Computed values

tetragonal barium strontium titanium oxide (BaSrTi₂O₆) (space group P4/mmm), uniaxial ε_[110] = -2.4%, ε⊥ = 0
functional: DFT (PBEsol)
remark: doubtful
harmonic mean of the directional hole effective masses: 1.136 mₑ